ZnZr2 (102) (space group I4/mmm)
functional: DFT (r2SCAN)
surface energy σ: 1.83 J/m2